Calculated properties

- tetragonal AgCuW (I4mm): HSE06 (remark: doubtful: it includes the strain energy of another functional's geometry) E_form 0.53 eV per atom